According to r2SCAN molecular dynamics, a primary Ga recoil in ordered In0.5Ga0.5As (CuAu-ordered ZB, knock-on atom with 4 As neighbours, 144-atom box at 0 K, near-[001] recoil (≈3° off), 55° off the nearest bond, undeflected path passing 1.9 Å from the As atom 4.6 Å ahead, single 14.3 eV recoil run) has a potential energy increase ΔU with respect to the ideal lattice after 652.35 fs of 8.43 eV.
According to HSE06 + one-dimensional multiphonon theory, an interstitial molybdenum atom (Mo_i) in alpha-Al2O3 (total spin moment of 1 μB in the -1 charge state and 0 μB in the -2 charge state) (remark: one charge is never the lowest (negative U); such values missed their lab check badly, and real capture can be far faster) has a direct MPE electron capture cross section at 300 K (initial charge -1) of 9.3e-18 cm², a direct MPE electron capture cross section at 150 K (initial charge -1) of 2.4e-18 cm², a direct MPE electron capture cross section at 450 K (initial charge -1) of 1.7e-17 cm², a nonradiative electron capture coefficient at 300 K, direct multiphonon emission, for a center initially in charge state -1 of 1.8e-10 cm³/s and an E_a of the electron capture cross section around 300 K, defect initially in charge state -1 of 0.04 eV.
At the r2SCAN ΔSCF on r2SCAN+rVV10 geometries level, a W atom (in a molecule with no bond to the surface; bonded to 4 N) of intact adsorbed W(NtBu)2(NMe2)2 on α-cristobalite SiO2(101) with 4.9 single silanols per nm² (coverage 0.61 per nm²) (remark: its lab check passed, but had no case like this; its calibration, in a metal, may not carry over; less sure for a transition metal in a compound) shows an E_B(W 4f7/2) (adsorbate-free surface E_vac = 0, calibrated to one experimental line) of 38.75 eV.
At the TASK level, a Si vacancy near the interface of HfO2/SiO2 on Si0.75Ge0.25(001) strained to Si (1.6 Å into the Si0.75Ge0.25 from interface 4, the lower (001) face of Si0.75Ge0.25 against SiO2, at a site bonded to 4 Si) (remark: one site in one model; shallow levels aren't counted; includes a wider rearrangement of the stack) shows an equilibrium charge state with E_F = E_VBM of Si0.75Ge0.25 of 0.00 e and a q(E_F = E_CBM), Si0.75Ge0.25 of -1 e.